{"formula": "reactant complex of the gas-phase oxidative addition CuCp + SiH2Cl2 → Cu(SiH2Cl)CpCl", "case": "singlet", "xc": "ωB97X-D3(BJ)", "d(Si–Cl) for the bond broken by the reaction [Å]": 2.03, "Mayer bond order of the Si–Cl bond broken in the reaction": 1.19, "Cu-Si internuclear distance for the bond formed in going from reactants to products [Å]": 2.30, "MBO of the Cu–Si bond that forms in the reaction": 0.58, "Cu-Cl internuclear distance for the bond formed in going from reactants to products [Å]": 3.36, "MBO of the Cu–Cl bond that forms in the reaction": 0.02}
{"formula": "reaction Ru(tmm)(CO)* → Ru(tmm)* + CO* on Al/Ru-terminated RuAl(110)", "case": "tmm: trimethylenemethane", "xc": "r2SCAN+rVV10//rev-vdW-DF2", "remark": "this method puts whole depositions too far uphill; the slab's lower magnetic state isn't used", "reaction energy with each species adsorbed separately [eV]": -0.19}
{"formula": "Ga2O3 (amorphous)", "case": "O atom (bonded to 3 Ga; 3.48 Å from the defect) at an O vacancy (charge +2; the missing O was bonded to 4 Ga; nearest metals Ga at 2.0 Å, Ga at 2.1 Å, Ga at 2.5 Å, Ga at 2.7 Å and Ga at 3.1 Å)", "xc": "DFT (r2SCAN)", "remark": "not checked against measurements; a learned potential made the glass; without the cell's charged background, about 0.2 eV higher per unit of positive charge; with the core hole its sign may differ", "ΔE_B(O 1s, initial state) with respect to the pristine-film O average [eV]": 0.63, "O 1s binding energy shift in the initial-state approximation, relative to the same atom without the defect [eV]": 0.54}
{"formula": "HfZrO4", "sg": "Pc", "case": "Sc on Hf's site next to Y on Zr's site, an ordered alloy, in its lowest form at each charge", "xc": "DD-r2SCAN", "remark": "the pair may not be bound; not checked against measurements", "lowest principal value of the force dipole tensor at defect charge q = -2, Fermi level at the top of the valence band (positive when it dilates the crystal) [eV]": 5.7, "elastic dipole P_mid (intermediate eigenvalue, positive for outward expansion of the crystal), charge -2, E_F = VBM [eV]": 12.9, "maximum eigenvalue of the elastic dipole tensor P_ij for q = -2 and E_F = E_VBM (positive = expansive) [eV]": 16.4}
{"formula": "amorphous In-Ga-Zn-O (In:Ga:Zn = 1:1:4)", "case": "Zn atom (bonded to 4 O; 2.85 Å from the defect) at an O vacancy (charge 0; the missing O was bonded to 1 In and 2 Zn; nearest metals Zn at 1.6 Å, Zn at 1.7 Å, In at 1.8 Å, Zn at 2.8 Å and In at 3.0 Å)", "xc": "HSE06 on r2SCAN geometries", "remark": "such values missed their lab check; a learned potential made the glass", "⁶⁷Zn NMR quadrupolar coupling parameter C_Q [MHz]": -16.0}
{"formula": "MgO", "case": "substitutional boron on the magnesium site neighboring substitutional titanium on the magnesium site (B_Mg–Ti_Mg), charge 0, spin 3/2, about C1 symmetry, nucleus: Ti with 6 O at 2.08 to 2.26 Å, part of the defect and with the most spin", "xc": "hybrid DFT (HSE06)", "remark": "transition-metal guests' couplings missed their lab check; a state with opposed spins is lower; the ground state is unsure; much of the isotropic part may be the PAW potential's error; the orbital term is left out, and may be large", "smallest-magnitude principal value of the ⁴⁷Ti hyperfine tensor [MHz]": 16.4, "⁴⁷Ti hyperfine matrix eigenvalue with the second-largest absolute value [MHz]": 31.3, "⁴⁷Ti principal hyperfine coupling constant (largest in magnitude) [MHz]": 31.7, "core contribution to A_iso(⁴⁷Ti) [MHz]": 33.5}
{"formula": "reaction Sc(Me-amd)3(g) + 3 SiH2I2(g) → ScSi(s) + 2 SiHI3(g) + 4 C2H2(g) + 4 HCN(g) + 19/2 H2(g) + N2(g)", "case": "Me-amd: N,N'-dimethylacetamidinate", "xc": "ωB97M(2) with measured sublimation enthalpies and rev-vdW-DF2's formation energy of the solid", "remark": "the same calculation in ωB97M-V missed its lab check", "ΔH(298 K) of reaction [eV]": 17.20}
{"formula": "(111) CdF2 surface", "case": "reaction Cd* + 2 F* + 2 SiCl4(g) → Cd vacancy + CdCl2(g) + 2 SiFCl3(g) at a top Cd atom (originally bonded to 7 F), 1.50 nm² cell", "xc": "RPBE//r2SCAN+rVV10", "remark": "r2SCAN+rVV10 missed its lab check on which materials etch", "overall reaction energy, normalised to the number of atoms removed [eV]": -0.03}
{"formula": "Cu at the Σ9 symmetric tilt grain boundary with [1-10] tilt axis and (114) habit plane in fcc Ir", "case": "one solute atom per 1.25 nm²", "xc": "DFT (PBEsol)", "remark": "the same calculation in r2SCAN missed its lab check", "ΔE_seg for the most stable segregation site, bulk Ir substitutional reference (negative = attractive) [eV]": -0.49}
{"formula": "reduced-density amorphous InGaZnO4 (ρ = 5.24 g cm⁻³)", "case": "Zn atom (bonded to 4 O; 3.49 Å from the defect) at an O vacancy with one H 2.3 Å away (charge +1; as H on metal; the missing O was bonded to 1 In, 1 Ga and 1 Zn; the metals nearest to the vacant site are In at 2.1 Å, Zn at 2.4 Å, Ga at 3.3 Å, In at 3.5 Å and Zn at 3.7 Å)", "xc": "DFT (r2SCAN)", "remark": "such values missed their lab check; a learned potential made the glass; includes a lasting rearrangement of the glass", "⁶⁷Zn NMR quadrupolar coupling parameter C_Q [MHz]": 23.8, "electric-field-gradient (EFG) asymmetry η": 0.87}
{"formula": "α-cristobalite SiO2(101) surface with 4.9 single silanol groups/nm²", "case": "reaction O-SiCl3* + N2H4 → O-SiCl2(NHNH2)* + HCl (co-reactant's ligand exchange; following O-H* + SiCl4 → O-SiCl3* + HCl; the grafted Si is bonded to one O of the surface), 1.63 nm² cell", "xc": "RPBE//r2SCAN+rVV10", "remark": "r2SCAN+rVV10 missed its lab check on barriers; a lower path may exist", "E(TS) − E(adsorbed reactants) [eV]": 0.86, "E_TS relative to the separated reactants [eV]": 0.38, "transition-state energy relative to the adsorbed products [eV]": 0.25, "largest energy rise from any state to any later state along the reaction coordinate, including product desorption [eV]": 0.86}
{"formula": "InP", "case": "phosphorus on the indium site neighboring phosphorus on the indium site (P_In–P_In), charge -1, spin 1/2, about C1 symmetry, nucleus: P with 2 P at 2.23 to 2.24 Å, part of the defect and with the most spin", "xc": "r2SCAN on HSE06 geometries", "remark": "this charge is never the stable one; the isotropic part lacks core polarization", "³¹P isotropic hyperfine interaction a_iso [MHz]": 623, "dipolar ³¹P hyperfine coupling T (A∥ = A_iso + 2T) [MHz]": 135}
{"formula": "ZnMgO2", "sg": "Pmc21, no. 26", "case": "substitutional silicon on the oxygen site (Si_O), an ordered alloy, on the 2a site with 2 Mg + 2 Zn neighbours at a mean 1.98 Å", "xc": "DFT (r2SCAN)", "remark": "this charge state isn't settled", "Bader charge on Si for defect charge state q = 0 [e]": 2.12}
{"formula": "VOCl3 + SiH2Cl2 → VH(O)Cl2 + SiHCl3 (gas-phase ligand exchange)", "xc": "ωB97M-V//ωB97X-D3(BJ)", "remark": "not checked against measurements", "activation enthalpy ΔH‡ at 298 K for the singlet pathway from isolated reactants [kJ mol⁻¹]": 96.7}
{"formula": "indium gallium oxide (amorphous, 2 In per 1 Ga)", "case": "O atom (bonded to 4 In; 3.76 Å from the defect) at an O vacancy (charge 0; the missing O was bonded to 2 In and 1 Ga; nearest metals In at 1.7 Å, In at 1.9 Å, Ga at 2.0 Å, In at 3.6 Å and In at 3.8 Å)", "xc": "DFT (r2SCAN)", "remark": "not checked against measurements; a learned potential made the glass; with the core hole its sign may differ", "ΔE_B(O 1s, initial state) with respect to the pristine-film O average [eV]": 0.10, "O 1s binding energy shift in the initial-state approximation, relative to the same atom without the defect [eV]": -0.03}
{"formula": "clean TiO2-terminated (001) surface of tetragonal SrTiO3", "case": "etch step *OH + *OH → *O + H2O(g) (H2O forming from OH and a neighbouring OH; once the site has reacted with 2 HCl), 1.21 nm² cell", "xc": "rev-vdW-DF2//r2SCAN+rVV10", "remark": "not checked against measurements; the initial surface may have a lower form", "ΔE‡ [eV]": 0.76, "E_TS − E_products(ads) [eV]": 0.12}
{"formula": "RhCl3 adsorbed on the Cl-precovered (5.9 nm⁻²), Al/Rh-terminated RhAl(110) surface", "case": "1.01 nm² cell", "xc": "r2SCAN+rVV10//rev-vdW-DF2", "remark": "the same calculation in rev-vdW-DF2 missed its lab check on clean surfaces; an adsorbed state may be short-lived; it may split as it lands", "coverage-induced change in adsorption energy from the clean surface (positive if weaker) [eV]": 1.71}
{"formula": "gallium zinc oxide (amorphous, 5 Ga per 1 Zn)", "case": "Zn atom (bonded to 4 O at 1.97 to 2.07 Å), defect-free, quenched sample 4", "xc": "r2SCAN with semicore states", "remark": "such values missed their lab check; a learned potential made the glass", "⁶⁷Zn NMR quadrupolar coupling parameter C_Q [MHz]": -11.8}
{"formula": "TiSi", "sg": "Pnma, no. 62", "case": "vacancy-mediated migration of cobalt, on Si's site, paired with a vacancy of Si, axes b < c < a, rich limits set by the pure elements or spontaneous vacancies, ignoring other compounds", "xc": "RPBE on r2SCAN geometries", "remark": "the same calculation in r2SCAN missed its lab check; diffusion in real samples may be far faster", "activation energy of diffusion with equilibrium vacancies, Ti-rich [eV]": 3.45, "activation energy of diffusion with equilibrium vacancies, Si-rich [eV]": 4.92}
{"formula": "clean (100) surface of germanium with p(2×2) ordering of buckled dimers", "case": "intact adsorbed ZrCl4, coverage 0.78 per nm²", "xc": "r2SCAN on r2SCAN+rVV10 geometries", "ΔE_vac relative to the adsorbate-free surface [eV]": 0.47}
{"formula": "clean Si(001)-2×1", "case": "band of the rock of NH2 bonded to Ge (one mode per cell) at the reacting site after the step NH3(g) → NH2* + H* (at neighbouring atoms of two dimers in one row (bare Ge and bare Ge)), 2.4 nm² cell", "xc": "DFT (PBEsol)", "remark": "not checked against measurements; the product may have lower forms; rough, from few k-points", "IR band intensity per simulation cell (sum over both field directions parallel to the surface) [km/mol]": 61}
{"formula": "the gas-phase protolysis Si(CH3)3(N(CH3)2) + HBr → SiBr(CH3)2(N(CH3)2) + CH4", "xc": "CCSD(T)//ωB97X-D3(BJ)", "enthalpy change of the reaction at 298 K [kJ mol⁻¹]": -120.1}
{"formula": "ring-opening step cyclo[CCCHCHCHCH]* → CCHCHCHCHC* on the Si-terminated Mo5Si3(110) surface", "xc": "rev-vdW-DF2", "C–C distance at the transition state (breaking bond) [Å]": 2.14, "modulus of the imaginary harmonic frequency of the transition structure on a rigid slab [cm⁻¹]": 267, "q_Bader(ads) at the TS [e]": -1.88, "zero-point energy contribution to the forward activation barrier [eV]": -0.15}
{"formula": "tetragonal rutile SnO2", "case": "substitutional gold on the tin site (Au_Sn), in its lowest form at each charge", "xc": "DFT (r2SCAN)", "remark": "not checked against measurements", "(+/0) charge transition level above the VBM [eV]": 1.15, "pressure dependence of the (+1/0) level above E_V, d(E_T − E_V)/dP [meV/GPa]": 20, "d[E_C − ε(+1/0)]/dP [meV/GPa]": 34}
{"formula": "freestanding (0001)-oriented film of wurtzite GaN (P63mc, 7 cation layers thick)", "case": "2×2 cell, with 3 × (OH⁻ added on the positive face and H⁺ added on the negative face), doped with 1 In for Ga per 35 Å² cell, dopants in the outermost cation layer at the polarization's negative face", "xc": "r2SCAN on r2SCAN+rVV10 geometries", "remark": "not checked against measurements; sensitive to the arrangement of H", "vacuum-level offset of the doped film minus that of the undoped film (positively polarized surface relative to negatively polarized surface) [eV]": 0.03}
{"formula": "hydroxylated α-Al2O3(0001), with 15.3 bridging OH per nm²", "case": "band of the O-H stretch of OH bonded to two Al (the lower in wavenumber of 2 such; one mode per cell) at the reacting site before the step O-H* + Si(nPr)Cl3 → O-Si(nPr)Cl2* + HCl, 1.4 nm² cell", "xc": "DFT (PBEsol)", "remark": "such values missed their lab check in r2SCAN+rVV10", "harmonic frequency [cm⁻¹]": 3674}
{"formula": "hydrogen interstitial near the heterointerface of an amorphous Y2O3 film on amorphous SiO2", "case": "3.8 Å into the amorphous Y2O3 from interface 1, bonded to 1 O at charge +2, bonded to 3 Y at charge -1, Fermi level at the VBM of amorphous Y2O3, against H2 molecules", "xc": "DFT (r2SCAN)", "remark": "one site in one model; not checked against measurements", "E^f (q = +1) [eV]": -2.49}
{"formula": "WBr5 + AlCl3 → WBr4Cl + AlBrCl2 (gas-phase ligand exchange)", "xc": "ωB97M-V//ωB97X-D3(BJ)", "remark": "not checked against measurements; strong spin-orbit coupling is left out", "enthalpy change of the reaction at 298 K [kJ mol⁻¹]": 0.5, "ΔG of reaction at 100 °C and 1 bar [kJ mol⁻¹]": -3.7, "ΔG of reaction at 200 °C and 1 bar [kJ mol⁻¹]": -4.9, "ΔG of reaction at 300 °C and 1 bar [kJ mol⁻¹]": -6.2, "ΔG of reaction at 400 °C and 1 bar [kJ mol⁻¹]": -7.4}
{"formula": "regular Si atom (as a self-trapping site) near the interface of La-doped HfO2/SiO2 on Si(001)", "case": "0.3 Å into the amorphous HfO2 from interface 3, the second interface of SiO2 with HfO2, at a site bonded to 5 O, Fermi level at the VBM of Si", "xc": "HISS", "remark": "one site in one model; a lower state of another sort isn't counted; not checked against measurements", "formation energy relative to the as-built neutral site at charge 0 [eV]": 0.00}
{"formula": "short-circuited Mo(110)/HfO2(001)/Mo(110) capacitor with a polar Pca2_1 film", "case": "8 cation planes thick, bcc Mo strained to fit the film, abrupt single-domain model, polarization counted from cubic fluorite, with 1 O removed for each outermost cation at its top interface, polarized away from the top interface", "xc": "HSE06 band edges on the r2SCAN+rVV10 line-up", "remark": "this method missed its lab check", "φ_Bn at the interface where P points from the electrode into the film [eV]": 2.08, "electron injection barrier at the electrode to which the polarization points [eV]": 2.81, "p-type Schottky barrier with polarisation pointing away from the interface [eV]": 4.10, "hole Schottky barrier height with polarization pointing toward the interface [eV]": 3.36}
{"formula": "HF-induced Hf–O bond scission in Hf(OSiH3)2(OH)-OSiH3 (a cluster representing hafnium silicate) in water", "case": "3 further explicit waters, etchant at 1 mol/L, a path on which the metal first binds the new group", "xc": "PBE0-D3(BJ)/SMD//B3LYP-D4", "remark": "this method missed its lab check; the change with temperature is unreliable; the metal has fewer neighbors than in many solids, so may react far more easily than its film; the metal may hold too few waters; ωB97M-V's barriers on metals are below measured ones; forms with a further bridge, which can be much lower, were left out", "per-bond log10 TST rate (rate in s⁻¹) for 1 M etchant at T = 80 °C": 3.1}
{"formula": "reaction Ni(iPr-dad)2* → Ni(CH3CH(CH3)NCHCHNC(CH3)CH3)(iPr-dad)* + H* on Al/Ni-terminated NiAl(110) precovered with 8.5 H per nm²", "case": "1.64 nm² cell, iPr-dad: 1,4-diisopropyl-1,4-diazabutadiene", "xc": "harmonic transition-state theory on optB88-vdW//rev-vdW-DF2", "remark": "the same calculation in rev-vdW-DF2 missed its lab check on clean surfaces' barriers; any barrier to entering the layer is left out; may be too fast, as any rise to the separated fragments isn't counted", "common logarithm of the reaction probability per surface collision from the gas phase at 300 °C, layer blocking not included": -2.0}